Calculated properties

t-phase HfO2 (P42/nmc) with 6.25% Gd (cation-site basis) and 1.56% compensating O vacancies (O-site basis), clamped to the polar phase's (111) plane at -1% biaxial strain, in its own lowest orientation, one quasi-random Hf30Gd2O63 cell by HSE06 on r2SCAN+rVV10 geometries (remark: not checked against measurements; the tetragonal cell is distorted, and is tetragonal only on average; 4f levels left out) -> ΔE_HOMO relative to the polar Pca2_1 film, aligned at the anions -0.04 eV, conduction band minimum relative to that of the polar Pca21 film (aligned at the anions) 1.05 eV
monoclinic (P21/c) ZrO2 with N on 3.12% of the anion sites and compensating vacancies on 1.56% of the O sites, clamped to the polar phase's (001) plane at 0% biaxial strain, in its own lowest orientation, Zr32O61N2 cell by HSE06 on r2SCAN+rVV10 geometries (remark: not checked against measurements) -> ΔE_HOMO relative to the polar Pca2_1 film, aligned at the anions -0.05 eV, conduction band minimum relative to that of the polar Pca21 film (aligned at the anions) 0.08 eV